DFT results

hybrid DFT (HSE06) run on cubic GaAs, Sn-Si pair (Sn_Ga–Si_Ga) finished: Eb for Si_Ga• + Sn_Ga• ⇌ (Si_Ga-Sn_Ga)•• (positive means attraction) = -0.27 eV
DFT (r2SCAN) run on bixbyite In2O3 in Ia-3, Si on In's site next to Si on In's site finished: Eb for Si_In• + Si_In• ⇌ (Si_In-Si_In)•• (positive means attraction) = 0.38 eV
PBE0 run on HfO2 in Pca21, Y on Hf's site next to a vacancy of O finished: Eb for Y_Hf× + V_O•• ⇌ (Y_Hf-V_O)•• (positive means attraction) = 0.51 eV, Eb for Y_Hf′ + V_O•• ⇌ (Y_Hf-V_O)• (positive means attraction) = 0.74 eV, Eb for Y_Hf′ + V_O• ⇌ (Y_Hf-V_O)× (positive means attraction) = 0.59 eV, Eb for Y_Hf′ + V_O× ⇌ (Y_Hf-V_O)′ (positive means attraction) = 0.04 eV, Eb for Y_Hf′ + V_O′′ ⇌ (Y_Hf-V_O)′′′ (positive means attraction) = -0.06 eV
hybrid DFT (HSE06) run on InGaZnO₄ in P2/m, monoclinic, vacancy-Al pair (V_O–Al_Ga), ordered alloy finished: Eb for EF at the VBM (positive means attraction) = 0.10 eV, Eb for EF at midgap (positive means attraction) = 0.10 eV, Eb for EF at the CBM (positive means attraction) = 0.07 eV, Eb for neutral defects (positive means attraction) = 0.07 eV
hybrid DFT (HSE06) run on 2H-AlN, Ca-C pair (Ca_Al–C_N) (remark: C_N–Ca_Al(+4) may not be converged) finished: Eb for C_N••• + Ca_Al• ⇌ (C_N-Ca_Al)•••• (positive means attraction) = 3.40 eV
hybrid DFT (HSE06) run on alpha-Al₂O₃, oxygen divacancy (V_O–V_O) finished: Eb for V_O•• + V_O•• ⇌ (V_O-V_O)•••• (positive means attraction) = -0.67 eV, Eb for V_O• + V_O• ⇌ (V_O-V_O)•• (positive means attraction) = 0.32 eV, Eb for V_O× + V_O• ⇌ (V_O-V_O)• (positive means attraction) = 0.63 eV, Eb for V_O× + V_O× ⇌ (V_O-V_O)× (positive means attraction) = 0.37 eV, Eb for V_O′ + V_O× ⇌ (V_O-V_O)′ (positive means attraction) = 1.17 eV, Eb for V_O′′ + V_O× ⇌ (V_O-V_O)′′ (positive means attraction) = 1.53 eV
PBE0 run on alpha-quartz SiO₂ in P3₂21, trigonal, O-Hf pair (Oᵢ–Hf_Si) (remark: Hf_Si–O_i(+1) is lower with its parts further apart) finished: Eb for Hf_Si× + Oᵢ• ⇌ (Hf_Si-Oᵢ)• (positive means attraction) = 0.64 eV
hybrid DFT (HSE06) run on β-Si₃N₄, C-Al pair (C_Si–Al_Si) (remark: the host may rearrange around Al_Si–C_Si(+1)) finished: Eb for Al_Si× + C_Si• ⇌ (Al_Si-C_Si)• (positive means attraction) = 0.63 eV